Calculated properties

With optB88-vdW//r²SCAN+rVV10, we obtain for the reaction O-H* + HfCl4 → O-HfCl3* + HCl at a full inhibitor layer of 2,2,6,6-tetramethyl-3,5-heptanedione (enol) (bound by Hthd + OH* → C11H19O2* + H2O; 1.4 per nm²) on amorphous SiO2 surface with an OH density of 4.1 nm⁻² (1.45 nm² surface unit cell) (remark: not checked against measurements; one patch of a glass that a learned potential made; the reference layer relaxed to a lower form; the slab has a lower form) an energy of the adsorbed products relative to the separated reactants of -0.63 eV and an energy of the separated products relative to the separated reactants of -0.77 eV.

Calculations on the breakup of an adsorbed B2 molecule into 2 surface-bound boron atoms on the Si-terminated (011) face of PtSi (unit cell edges b < a < c) with r²SCAN+rVV10//rev-vdW-DF2 (remark: not checked against measurements) yield a reaction energy with each species adsorbed separately of 0.36 eV.

With optB88-vdW//rev-vdW-DF2, we obtain for cleavage of fluorine from surface-bound SiF3I, with SiF2I and F both staying adsorbed, on NbSi2(10-12) terminated by silicon (remark: not checked against measurements) a reaction energy with each species adsorbed separately of -0.66 eV.

Calculations on the surface reaction Co(CH3N(CH2)CH2CH2N(CH3)CH3)Cl2(ads) → CoCl2(ads) + CH3N(CH2)CH2CH2N(CH3)CH3(ads) on CoSi(100), Co/Si-terminated with r²SCAN+rVV10//rev-vdW-DF2 (remark: this method puts whole depositions too far uphill; the slab's lower magnetic state isn't used) yield a reaction energy with each species adsorbed separately of -0.35 eV.

Calculations on the reaction MoCl5 → MoCl4* + Cl* at a full inhibitor layer of acetone (bound by acetone → C3H5O* + ½ H2; 4.6 per nm²), less one molecule per cell, on bare Mo(110) (1.54 nm² cell) with optB88-vdW//r²SCAN+rVV10 (remark: not checked against measurements; other bonds change too; the inhibitors move aside, over an unknown barrier) yield an energy of the adsorbed products relative to the separated reactants of -3.91 eV.

Calculations on the etch step XeF2(g) → F (on 3 Ag) + XeF (on 2 Ag) (XeF2 breaking its Xe-F bond) on bare Ag(111) (1.15 nm² cell) with RPBE//r²SCAN+rVV10 (remark: not checked against measurements) yield a ΔE from the separated reactants to the product of -0.86 eV.

Calculations on the elementary step *CH3CHNCH3 → *CH3CNCH3 + *H over Sc/Si-terminated ScSi(010) (lattice parameters ordered c < a < b) with RPBE//rev-vdW-DF2 (remark: not checked against measurements; the program warned about an electronic state) yield a reaction energy with each species adsorbed separately of -0.01 eV.

Calculations on the reaction OH* + OctSH → C8H17S* + H2O (OctSH = 1-octanethiol) on amorphous Al2O3 surface with an OH density of 7.2 nm⁻² (2.22 nm² surface unit cell) with r²SCAN+rVV10 (remark: not checked against measurements; one patch of a glass that a learned potential made; the slab has a lower form) yield an energy of the adsorbed products relative to the separated reactants of -0.48 eV, an energy of the separated products relative to the separated reactants of -0.03 eV, an energy of the separated products relative to the separated reactants, with surface annealing of -0.17 eV and an energy required to desorb the gaseous product of 0.45 eV.

Calculations on the reaction CH2CHC(O)CHCC* → CHCHC(O)CHCC* + H* on Rh(211) with r²SCAN+rVV10//rev-vdW-DF2 (remark: not checked against measurements; the slab's lower magnetic state isn't used) yield a reaction energy with each species adsorbed separately of 0.07 eV.

With rev-vdW-DF2, we obtain for CH3N(CH)CH3* → CH3N(C)CH3* + H* on W(110) (remark: not checked against measurements) a reaction energy with each species adsorbed separately of -0.59 eV.

Calculations on SiH2Br2* → SiHBr2* + H* on C49 TiSi2(021) (Si-terminated, a < c < b setting) with RPBE//rev-vdW-DF2 (remark: not checked against measurements) yield a reaction energy with each species adsorbed separately of -0.64 eV.

With rev-vdW-DF2, we obtain for scission of surface-bound CCHCHCC into surface-bound CHCHC and C2 on Ru(10-15) (remark: not checked against measurements) a reaction energy with each species adsorbed separately of -0.22 eV.

Calculations on the etch step (*N)2(*NH)Zr(NH2) + HF(g) → (*N)2(*NH)ZrF + NH3(g) (HF replacing NH2; Zr in place of the reacting Si atom; the site also has a dative bond to *NH) on β-Si3N4(0001) with a mixed termination of 6.0 NH2 nm⁻² and 6.0 NH nm⁻² (1.50 nm² supercell) with r²SCAN+rVV10 (remark: not checked against measurements) yield an energy of the separated products relative to the separated reactants of -1.42 eV, a reaction energy from separated reactants to adsorbed products of -1.88 eV and a desorption energy E_des of the volatile product of 0.46 eV.

With rev-vdW-DF2, we obtain for the elementary step Ta(CH3)Br4* + * → TaBr4* + CH3* on Al-terminated Al3Ta(110) (remark: this method puts whole depositions too far uphill) a reaction energy with each species adsorbed separately of -0.94 eV.

Calculations on conversion of the ring species cyclo[CCH2CH2CHCHCH2CH2CH]* to cyclo[CCH2CH2CHCCH2CH2CH]* with release of H* onto Ir(111) with RPBE//rev-vdW-DF2 (remark: not checked against measurements) yield a reaction energy with each species adsorbed separately of -0.28 eV.

Calculations on HCHO* → CH2* + O* on Co(0001) with rev-vdW-DF2 (remark: not checked against measurements) yield a reaction energy with each species adsorbed separately of -0.72 eV.

Calculations on the reaction Ge (second layer) + Si (top layer) → Ge (top layer) + Si (second layer) (direct exchange between the top two layers; the two bonded atoms swap places directly, with no adatom or vacancy to help) on clean silicon (001) 2×1 surface under an equibiaxial in-plane strain of −3.0% (surface cell area 2.22 nm²) with RPBE//r²SCAN+rVV10 (remark: not checked against measurements; a bare dimer is flat rather than buckled in some state) yield an energy change of the reaction of -0.44 eV.

Calculations on the reaction O-H* + Ru(tmm)(CO)3 → O-Ru(CO)3(tmm·H)* (Ru(tmm)(CO)3 = tricarbonyl(trimethylenemethane)ruthenium) at a full inhibitor layer of acetic acid (bound by AcOH + OH* → C2H3O2* + H2O; 3.4 per nm²), less one molecule per cell, on amorphous WO3 slab with a surface OH density of 4.1 per nm², modeling the native oxide on tungsten (1.46 nm² surface unit cell) with optB88-vdW//r²SCAN+rVV10 (remark: not checked against measurements; one patch of a glass that a learned potential made) yield an energy of the adsorbed products relative to the separated reactants of -0.90 eV.

Calculations on the reaction AsH* → As* + H* (decomposition of an adsorbed fragment; the group's H moves to a surface Si atom that is two bonds from its site) bridging the two atoms of one dimer (Si and Si) on Si(001)-(2×1), bare except at the reaction site (surface cell area 2.36 nm²) with r²SCAN+rVV10 (remark: not checked against measurements; its electronic state is in doubt; the path was followed in a higher electronic state) yield an energy change of the reaction of -0.27 eV.

Calculations on cleavage of hydrogen from surface-bound NH2, with NH and H both staying adsorbed, on TaSi2(10-12) terminated by silicon with optB88-vdW//rev-vdW-DF2 (remark: not checked against measurements; the surface itself rearranges) yield a reaction energy with each species adsorbed separately of -0.32 eV.

With optB88-vdW//rev-vdW-DF2, we obtain for the elementary step *BN → *B + *N on the Si-terminated (111) surface of NiSi2 (remark: not checked against measurements) a reaction energy with each species adsorbed separately of 1.88 eV.

Calculations on dissociation of adsorbed SiHCl into adsorbed SiH and an adsorbed Cl atom on Si-terminated MnP-type RhSi(011) (axes b < a < c) with r²SCAN+rVV10//rev-vdW-DF2 (remark: not checked against measurements) yield a reaction energy with each species adsorbed separately of -0.05 eV.

Calculations on the reaction [CH3O3S]* + Ru(EtCp)2 → EtCp* + [CH3O3S]Ru(EtCp) (Ru(EtCp)2 = bis(ethylcyclopentadienyl)ruthenium) at a full inhibitor layer of methanesulfonic acid (bound by MeSO3H → CH3SO3* + ½ H2; 5.4 per nm²) on bare (111) face of copper (1.48 nm² surface unit cell) with rev-vdW-DF2//r²SCAN+rVV10 (remark: not checked against measurements; a surface atom is drawn up, over an unknown barrier; the reference layer relaxed to a lower form) yield an energy of the separated products relative to the separated reactants of 2.73 eV.

With HSE06-D3(BJ)//r²SCAN+rVV10 with a ωB97M-V cluster correction, we obtain for the reaction H* + H* → H2(g) (recombinative desorption) at the two atoms of one dimer (Ge-H and Ge-H) on hydrogen-terminated Ge(001)-2×1 surface, in-plane strain −1.5% (positive = tensile) (surface cell area 2.48 nm²) (remark: not checked against measurements) a reaction energy to the separated products of 1.50 eV, an energy change of reaction up to the adsorbed products of 1.40 eV and an energy of desorption of the gaseous product of 0.09 eV.

Calculations on the reaction Si-O + H2O → Si-OH + H-O of one molecule with one Si-O bond in amorphous Na2Si2O5 network (one scissile bond (1.57 Å, chosen for a low TS), attacked Si center bound to 4 O, leaving-group O to 1 Si and 3 Na at 119°, 119° and 120° to the scissile bond) with r²SCAN+rVV10 (remark: this method missed its lab check on reaction energies; a learned potential made the glass; other bonds change too; the search is unsure in glasses with a metal; the attacked bond doesn't fully break) yield a ΔE_rxn (vs. free molecule + empty glass, negative = favourable) of -0.38 eV.

With r²SCAN+rVV10, we obtain for the reaction MoOF4 → MoOF3* + F* on amorphous TiO2 surface with an OH density of 4.1 nm⁻² (1.46 nm² surface unit cell) (remark: not checked against measurements; one patch of a glass that a learned potential made) an energy of the adsorbed products relative to the separated reactants of -1.43 eV.

Calculations on the reaction Ru(CH3C(CH2)C(CH2)CH2)* → Ru* + CH3C(CH2)C(CH2)CH2* on Ru/Si-terminated CsCl-type RuSi(110) with rev-vdW-DF2 (remark: this method puts whole depositions too far uphill) yield a reaction energy with each species adsorbed separately of 1.33 eV.

Calculations on the reaction HfCl4* + Si* → HfCl3* + SiCl* on Si-terminated HfSi(210) (axes b < c < a) with rev-vdW-DF2 (remark: this method puts whole depositions too far uphill) yield a reaction energy with each species adsorbed separately of 0.54 eV.

With rev-vdW-DF2, we obtain for dissociation of H from adsorbed SiH2OC(CH3)(CHC(CH3)(O)), leaving SiHOC(CH3)(CHC(CH3)(O))* with H* also adsorbed, on the Si-terminated (111) facet of CoSi2 (remark: not checked against measurements) a reaction energy with each species adsorbed separately of -0.35 eV.

With rev-vdW-DF2, we obtain for SiHCl(ads) → SiH(ads) + Cl(ads) on tetragonal MoSi2(110) (Mo/Si termination) (remark: not checked against measurements) a reaction energy with each species adsorbed separately of -0.32 eV.

With optB88-vdW//rev-vdW-DF2, we obtain for Al(CH3)2Cl* dissociation to Al(CH3)2* + Cl* on the (110) face of the γ phase of TiAl, Al-terminated (remark: this method puts whole depositions too far uphill) a reaction energy with each species adsorbed separately of 0.37 eV.

With rev-vdW-DF2 on r²SCAN+rVV10 geometries, we obtain for the reaction B-O + H2 → B-H + H-O of one molecule with one B-O bond in borophosphosilicate glass with three B and two P to 14 Si (modelled as Si28B6P4O75) (at one 1.35 Å bond picked for a low transition state, with the attacked B bonded to 3 O, and the leaving O to 1 B and 1 Si at an angle of 134° to the bond) (remark: the same calculation in r2SCAN+rVV10 missed its lab check on reaction energies; the glass is a bond-switching model; the attacked bond doesn't fully break) a ΔE_rxn (vs. free molecule + empty glass, negative = favourable) of 0.54 eV.